First-principles data

bare RuAl(110), surface Ru atom (bonded to 6 Al and 4 Ru, and to N of the adsorbate; 0.1 Å above the adsorbate-free surface's top heavy atom; one of 2 alike) beside intact adsorbed N2H4, coverage 1.00 per nm² by r2SCAN ΔSCF on r2SCAN+rVV10 geometries (remark: its lab check passed, but had no case like this; its calibration, in a metal, may not carry over) -> Ru 3d5/2 core-electron binding energy (CEBE) from EF on a scale anchored to one measured line 278.88 eV
uncovered (0001) face of ruthenium, surface Ru atom (bonded to 9 Ru, and to C of the adsorbate; level with the adsorbate-free surface's top heavy atom; one of 3 alike) beside the adsorbed product of the step GaMe3 → GaMe2* + Me*, coverage = 0.99/nm2 by r2SCAN ΔSCF on r2SCAN+rVV10 geometries (remark: its lab check passed, but had no case like this; the product may have lower forms) -> Ru 3d5/2 core-electron binding energy (CEBE) from EF on a scale anchored to one measured line 279.78 eV, Ru 3d5/2 relative binding energy (substrate line set to zero) -0.21 eV, initial-state part of BE(Ru 3d5/2) − BE(substrate Ru 3d5/2) -0.16 eV, final-state contribution to the Ru 3d5/2 core-level shift relative to the substrate peak -0.05 eV